DFT results

Ca2CuZn5 in Cmcm by r2SCAN -> colour CIELAB (L*) 89, colour CIELAB (a*) 0.00, colour CIELAB (b*) 3, colour CIELAB (C*) 3